At the PBE level, the Heusler SnMgNi2 (110) surface (12.9 Å film) shows an average DOS within approximately ±0.2 eV of the Fermi level of 0.514 states/eV per atom. According to PBEsol, the neutral point defect Va_S (site 2 of 4) in a sheet of TaZr2HfS8 (24-atom cell, from the pure elements) has a ΔEf of 2.89 eV. At the optB86b-vdW level, Sc3Ga2B4Al3N12 in P3 (remark: doubtful: it includes the strain energy of another functional's geometry) shows a formation energy of -1.03 eV/atom. According to PBEsol, Ta substituting for Zr (next to 3 C and 3 N) in Zr3CN2 in P-3m1 (1 in 12) has an average DOS within approximately ±0.4 eV of the Fermi level of 0.315 states/eV per atom. According to PBE, the point defect Sn_Sb in Al2In2As3Sb in R3m (1 in 4) (remark: doubtful: it includes the strain energy of another functional's geometry) has a ΔE_sub of 0.54 eV. According to LDA, AuW3 in Fm-3m has an average DOS within approximately ±0.4 eV of the Fermi level of 1.032 states/eV per atom. At the PBEsol level, the NiSi2 (111) surface in Fm-3m (6.2 Å film) shows a N(EF) of 0.571 states/eV per atom. At the PBE+D3(BJ) level, the point defect Hg_Ga (site 6 of 8) in Ga4Se3S in P3m1 (1 in 24) (remark: doubtful) shows a net spin magnetic moment per cell of 0.120 Bohr magnetons and a maximum local spin moment of 0.010 Bohr magnetons. According to PBE, Hf2Zr4C3N3 in C2/m (remark: doubtful: it includes the strain energy of another functional's geometry) has an excess enthalpy over a mechanical mixture of C2/m Zr2CN and C2/m Hf2CN of 2.966 meV atom⁻¹. According to PBEsol, Pd substituting for Au in SrAuSi3 in I4mm (under +0.75% of biaxial strain in the (001) plane (on the ordered crystal's own axes), 1 in 9) has an average DOS within approximately ±0.4 eV of the Fermi level of 0.273 states/eV per atom. At the LDA level, Si9Ge3N16 in P1 shows a unit-cell parameter a of 5.676 Å, a lattice parameter b of 7.837 Å and a unit-cell parameter c of 7.855 Å. At the PBE level, the Ti4HfN5 (001) surface in Immm (15.1 Å film) shows a work function φ of 3.02 eV. At the r2SCAN level, the GaInBAs3 (11-20) surface in P3m1 (5.9 Å film) shows a valence band maximum below the vacuum level of 5.02 eV. According to LDA, the point defect Ag_Pb in tetragonal TiPbO3 in P4mm (25% Ag) (remark: doubtful) has a net spin magnetic moment per cell of 0.068 Bohr magnetons and a maximum local spin moment of 0.010 Bohr magnetons. According to PBE, a (0001) slab of Al2Mg (about 7 Å thick ({111} on the underlying cubic axes), with In for the outermost Al) has a calculated energy gap of 0.00 eV. At the PET-MAD-S 1.6+D3(BJ) (machine-learned potential) level, Sn2GeS2Se4 in Cm shows a Hill-averaged shear modulus GH of 18.84 GPa, a Hill-averaged Young's modulus of 48.57 GPa and a VRH Poisson's ratio of 0.289.